Within rev-vdW-DF2//r2SCAN+rVV10, the reaction [C2H3O2]* + Mo(PhEt)2 → [C2H3O2]Mo(PhEt)* + PhEt (Mo(PhEt)2 = bis(ethylbenzene)molybdenum) at a full inhibitor layer of acetic acid (bound by AcOH → C2H3O2* + ½ H2; 7.4 per nm²), less one molecule per cell, on clean (110) facet of W (1.48 nm² supercell) (remark: not checked against measurements; from a constrained structure, not a true saddle; the top may be a constrained point on the way into the layer; the true top may be higher) is found to have a transition-state energy relative to the separated reactants of 3.01 eV and a ΔE‡ (from the adsorbed state) of 3.53 eV.
The reaction RuCpEt(CO)2 → C9H9O2Ru* + H* (by C-H scission; RuCpEt(CO)2 = dicarbonyl(cyclopentadienyl)(ethyl)ruthenium) at a full inhibitor layer of butanethiol (bound by BuSH → C4H9S* + ½ H2; 5.7 per nm²), less one molecule per cell, on bare Ru(0001) (1.57 nm² cell) was studied in optB88-vdW//r2SCAN+rVV10 (remark: not checked against measurements; an unconfirmed saddle), where its transition-state energy relative to the separated reactants equals 0.84 eV, its ΔE‡ (from the adsorbed state) equals 1.65 eV and its E_TS(inhibited) − E_TS(uninhibited), each at its best site equals 3.06 eV.
The reaction Si-H + CH3OH → Si-OCH3 + H2 of one molecule with one Si-H bond in Si₃₆N₂₂C₂₈H₅₄ model of a-SiCN:H at 39 at% H (lowest among the bonds of this kind examined) was studied in rev-vdW-DF2 on r2SCAN+rVV10 geometries (remark: barely checked against measurements; the glass is a bond-switching model; probably about 0.2 eV too low, to judge by coupled cluster on molecules), where its E(TS) − E(free molecule) − E(empty glass) equals 0.89 eV.
Within r2SCAN+rVV10, the reaction Zr(NMe2)4 → Zr(NMe2)3* + NMe2* (Zr(NMe2)4 = tetrakis(dimethylamido)zirconium) on clean (110) facet of Mo (1.12 nm² supercell) (remark: this method missed its lab check on barriers; a higher saddle may lie on the way) is found to have a transition-state energy relative to the separated reactants of -3.42 eV.